## RbOsOCl4 in C2/m
r²SCAN+rVV10 results
calculated lowest direct bandgap: 0.42 eV
calculated SOC-corrected band gap: 0.34 eV

## Hg2CdS3 in Cc
GW (G0W0 from r²SCAN) results
calculated lowest direct bandgap: 0.85 eV
spectral weight of the quasiparticle peak at the VBM: 0.70
spectral weight of the quasiparticle peak at the CBM: 0.74
calculated SOC-corrected band gap: 0.80 eV
calculated minimum direct band gap with spin-orbit coupling: 0.80 eV

## C13H14O2S2 in P-1
r²SCAN+rVV10 results
calculated lowest direct bandgap: 2.53 eV

## K3BS3O12 in Ibca
HSE06 results
calculated lowest direct bandgap: 7.30 eV
calculated SOC-corrected band gap: 7.30 eV

## CsInNbCl6 in C2/c
HSE06 results
calculated lowest direct bandgap: 1.58 eV

## K4CdAs2 in R-3m
HSE06 results
calculated lowest direct bandgap: 1.38 eV
calculated SOC-corrected band gap: 1.28 eV

## Cs3KAu2O in Immm
HSE06 results
calculated lowest direct bandgap: 1.44 eV
calculated SOC-corrected band gap: 1.20 eV
calculated minimum direct band gap with spin-orbit coupling: 1.38 eV

## GaIF in P-1
HSE06 results
calculated lowest direct bandgap: 3.38 eV
calculated SOC-corrected band gap: 2.89 eV
calculated minimum direct band gap with spin-orbit coupling: 3.29 eV

## NaAgPtF6 in P-31c
HSE06 results
calculated lowest direct bandgap: 3.64 eV
calculated SOC-corrected band gap: 3.57 eV
calculated minimum direct band gap with spin-orbit coupling: 3.65 eV

## CdRhNpO6 in P-31c
HSE06 results
calculated lowest direct bandgap: 1.29 eV

## C30H28S2 in P-1
HSE06 results
calculated lowest direct bandgap: 3.45 eV
calculated SOC-corrected band gap: 3.45 eV

## H2BOF3·H2O in P2_1/c
r²SCAN+rVV10 results
calculated lowest direct bandgap: 8.21 eV